Simulation summary

crystal  space group  theory  remark  result
monoclinic Bi$_{15}$YO$_{24}$  Pm  DFT (r2SCAN)  -  electron occupation of the 2p subshell per oxygen atom 5.0; VBM-referenced center of mass of the occupied O 2p partial DOS -2.26 eV
Cs3Er2YS6  C2/m  r2SCAN+rVV10  4f levels left out  ΔE$_{hull}$ 3 meV atom⁻¹; crystallographic density D$_{x}$ 4.98 g/cm3
orthorhombic Ga$_{9}$Ag$_{2}$Ba$_{3}$  Immm  DFT (r2SCAN)  -  ε$_{2}$^inter(0.5 eV) 62; ε$_{2}$^inter(0.75 eV) 42; ε$_{2}$^inter(1 eV) 36; ε$_{2}$^inter(1.25 eV) 34; ε$_{2}$^inter(1.5 eV) 28; ε$_{2}$^inter(2 eV) 26
tetragonal MgY$_{2}$Se$_{4}$  I$\bar{4}$2d  r2SCAN shifted to the HSE06 gap  -  refractive index extrapolated to infinite wavelength 2.42; high-frequency dielectric constant 5.87; n at 589 nm 2.59; optical birefringence (λ → ∞) 0.023; birefringence at a wavelength of 589 nm 0.040; photon energy at which the direct absorption coefficient reaches 1 μm⁻¹ 2.92 eV
C6H8O4Zn  P2/c  r2SCAN+rVV10  -  electric field gradient V$_{zz}$ at Zn 2.56 ×10²¹ V/m²; EFG asymmetry (Zn) 0.39; unsigned quadrupole coupling constant (QCC) of Zn 7.56 MHz; highest-frequency Zn NQR line 2.21 MHz
orthorhombic CdBiCsTe$_{3}$  Cmcm  r2SCAN+rVV10  -  VBM-referenced center of mass of the occupied Cd 4d partial DOS -8.18 eV; electron occupation of the 5s subshell per tellurium atom 1.9; VBM-referenced center of mass of the occupied Te 5s partial DOS -10.13 eV; electron occupation of the 5p subshell per tellurium atom 4.8; VBM-referenced center of mass of the occupied Te 5p partial DOS -1.50 eV
monoclinic Cu$_{2}$PbO$_{2}$  C2/c  r2SCAN shifted to the HSE06 gap  -  calculated absorption onset relative to the band gap 0.81 eV; photon energy at which the direct absorption coefficient reaches 10 μm⁻¹ 2.79 eV; α at 589 nm (direct transitions only) 0.35 per μm; photovoltaic efficiency limit of a 0.5 μm film from direct optical transitions 11.9 %
rhombohedral AgRh$_{4}$Hf$_{3}$  R$\bar{3}$m  DFT (r2SCAN)  -  average Bader volume of Hf 12.7 Å^3; average Bader volume of Rh 19.5 Å^3; average Bader volume of Ag 16.8 Å^3